Calculated properties

Cmcm Nb2B3(010) on R-3c Ga2O3(01-12) was studied in r2SCAN+rVV10 (remark: this method failed a lab check: work of separation), where its work of separation equals 2.81 J/m².